Simulation summary

L10 TiIr, -0.8% uniaxial strain along [001]; PET-OMat-S (machine-learned potential); strain energy E_s: 0.627 meV/atom; uniaxial stress (tension positive): -1.678 GPa
Sc2Au2Cd3 (space group R-3m), -3.6% biaxial strain in the (0001) plane; PET-MAD-S 1.6 (machine-learned potential); strain energy E_s: 29.54 meV/atom; direction-averaged in-plane stress σ_ip (positive for tension): -6.762 GPa
ordered Sn0.5Ge2Si0.5N4 (space group Pm, No. 6), +5.4% shear strain between [100] and [010]; GGA-PBEsol; strain energy E_s: 5.673 meV/atom; tangential stress: 2.533 GPa
CsTiI3 (space group P63/mmc), +1% biaxial strain in the (10-10) plane; MACE-MPA-0 (machine-learned potential); strain energy E_s: 0.650 meV/atom; direction-averaged in-plane stress σ_ip (positive for tension): 0.245 GPa
Ba2ZnAsBi (space group P21/m, No. 11), -2% biaxial strain in the (010) plane; PET-MAD-S 1.6 (machine-learned potential); strain energy E_s: 4.954 meV/atom; direction-averaged in-plane stress σ_ip (positive for tension): -1.111 GPa
SnSi4 (space group I-4m2), -2% biaxial strain in the (001) plane; PET-MAD-S 1.6 (machine-learned potential); strain energy E_s: 7.352 meV/atom; direction-averaged in-plane stress σ_ip (positive for tension): -2.624 GPa
TaV2C2 (space group R-3m, No. 166), +1.6% biaxial strain in the (11-20) plane, other dimensions held; PET-MAD-S 1.6 (machine-learned potential); strain energy E_s: 10.00 meV/atom; direction-averaged in-plane stress σ_ip (positive for tension): 8.654 GPa
NpRh2Ge2 (space group I4/mmm, No. 139), +4.5% uniaxial strain along [001]; MACE-MPA-0 (machine-learned potential); strain energy E_s: 13.62 meV/atom; uniaxial stress (tension positive): 5.285 GPa
ordered MnAl1.5Ga1.5 (space group C222, No. 21), +2.4% biaxial strain in the (001) plane; HSE (remark: doubtful); strain energy E_s: 7.474 meV/atom; direction-averaged in-plane stress σ_ip (positive for tension): 2.928 GPa
Co2Ga3 (space group P-3m1, No. 164), +1% uniaxial strain along [0001]; SevenNet-0 (machine-learned potential); strain energy E_s: 0.804 meV/atom; uniaxial stress (tension positive): 1.840 GPa
V3Ru2 (space group P4/mmm), +2% biaxial strain in the (110) plane, other dimensions held; GGA-PBEsol (remark: doubtful); strain energy E_s: 18.06 meV/atom
AuBe5-type UNi5, +4.5% biaxial strain in the (111) plane; PET-OMat-S (machine-learned potential); strain energy E_s: 46.92 meV/atom; direction-averaged in-plane stress σ_ip (positive for tension): 11.77 GPa
rock-salt TlCl, -1% biaxial strain in the (110) plane; AM05; strain energy E_s: 0.585 meV/atom; direction-averaged in-plane stress σ_ip (positive for tension): -0.293 GPa
Zr2TiS3Se3 (space group R3), -0.5% uniaxial strain along [11-20]; r²SCAN+D3(BJ); strain energy E_s: 0.250 meV/atom; uniaxial stress (tension positive): -0.620 GPa
FeSi-type PtAl, +0.5% uniaxial strain along [110]; MEAM (force field); strain energy E_s: 0.197 meV/atom; uniaxial stress (tension positive): 0.859 GPa
Ga2Al4N3As3 (space group P3m1, No. 156), +1.6% uniaxial strain along [1-100]; PET-OMAD-S (machine-learned potential); strain energy E_s: 1.001 meV/atom; uniaxial stress (tension positive): 1.271 GPa